Simulation summary

Compound, Space group, Theory, Result
Li2BaGeSe4, I-42m, HSE06 with spin-orbit coupling, excess of the least direct gap over the band gap with spin-orbit coupling in HSE06 0.00 eV; overall share of the valence edge's spins on one axis in HSE06 50 %; valley splitting of the valence edge in HSE06 0.000 meV
BiInSe₃, R3m, HSE06 with spin-orbit coupling, excess of the least direct gap over the band gap with spin-orbit coupling in HSE06 0.19 eV; valley splitting of the valence edge in HSE06 104 meV
In₃Se₃Cl, P3m1, HSE06 with spin-orbit coupling, excess of the least direct gap over the band gap with spin-orbit coupling in HSE06 0.26 eV; valley splitting of the valence edge in HSE06 40 meV
Ag2SnTeI2, R3m, HSE06 with spin-orbit coupling, excess of the least direct gap over the band gap with spin-orbit coupling in HSE06 0.13 eV; valley splitting of the valence edge in HSE06 0.000 meV
Ag₄PbSI₄, P6₃mc, HSE06 with spin-orbit coupling, excess of the least direct gap over the band gap with spin-orbit coupling in HSE06 0.00 eV; valley splitting of the valence edge in HSE06 0.000 meV
Bi₂CdSnO₆, R3, HSE06 with spin-orbit coupling, excess of the least direct gap over the band gap with spin-orbit coupling in HSE06 0.09 eV; valley splitting of the valence edge in HSE06 9 meV
PbHg₂SeS₂, C2, HSE06 with spin-orbit coupling, excess of the least direct gap over the band gap with spin-orbit coupling in HSE06 0.59 eV; valley splitting of the valence edge in HSE06 52 meV
RbZn2AsTe, I4mm, HSE06 with spin-orbit coupling, excess of the least direct gap over the band gap with spin-orbit coupling in HSE06 0.05 eV; valley splitting of the valence edge in HSE06 0.000 meV